With r²SCAN, we obtain for the (111) face of titanium copper oxide Ti3Cu3O (No. 227) (remark: on the Ti side of (111), next to Ti) an activation barrier Ea for H2(ads) dissociation calculated with the r2SCAN functional of 0.09 eV and a transition-state energy ETS for dissociative adsorption of H2 (r²SCAN) of -0.29 eV.